Calculations on Hf$_{3}$FeRh$_{2}$GaAl$_{2}$ (space group Imm2) with DFT-r2SCAN yield a number of electrons in occupied 5d states per Hf atom of 3.0, an occupied Hf 5d band center relative to the Fermi level of -2.60 eV, a number of electrons in occupied 3d states per Fe atom of 6.8, an occupied Fe 3d band center relative to the Fermi level of -2.21 eV, a number of electrons in occupied 4d states per Rh atom of 8.3 and an occupied Rh 4d band center relative to the Fermi level of -3.11 eV.
With r²SCAN+rVV10, we obtain for Ba$_{4}$WN$_{4}$I$_{2}$ (space group P2$_{1}$) a number of electrons in occupied 5p states per I atom of 5.7 and a normalized first moment of the occupied I 5p projected density of states about the VBM of -2.69 eV.
With r²SCAN+rVV10, we obtain for C$_{12}$H$_{24}$Br$_{2}$FeN$_{24}$O$_{6}$ (space group P$\bar{1}$) a number of electrons in occupied 2p states per N atom of 2.8, a normalized first moment of the occupied N 2p projected density of states about the VBM of -5.93 eV, a number of electrons in occupied 1s states per H atom of 0.5, a normalized first moment of the occupied H 1s projected density of states about the VBM of -8.43 eV, a number of electrons in occupied 4p states per Br atom of 5.7 and a normalized first moment of the occupied Br 4p projected density of states about the VBM of -1.80 eV.
Calculations on Cs$_{2}$LiRhBr$_{6}$ (space group P$\bar{3}$m1) with r²SCAN+rVV10 yield a number of electrons in occupied 5p states per Cs atom of 6.0, a normalized first moment of the occupied Cs 5p projected density of states about the VBM of -7.07 eV, a number of electrons in occupied 4d states per Rh atom of 7.8, a normalized first moment of the occupied Rh 4d projected density of states about the VBM of -1.90 eV, a number of electrons in occupied 4p states per Br atom of 5.5 and a normalized first moment of the occupied Br 4p projected density of states about the VBM of -1.97 eV.